YSc₅ZrC₄Sb₂HF in R3m, #160 | r2SCAN meta-GGA | volume: 15.6 Å³ per atom